Co in P6$_{3}$/mmc, (0001) cleavage through a layer of substitutional Mo on Co sites, 4.78 Mo per nm² or 1 per 4 primitive cells of the plane, neutral cell, cut between atomic planes 1.98 Å apart by PBEsol (remark: this method missed its lab check) → change in relaxed work of separation per Mo atom (bulk-to-surface segregation energy, negative if embrittling) 0.15 eV, change in relaxed work of separation ΔW$_{sep}$/W$_{sep}$,0 relative to the pure crystal 2.2 %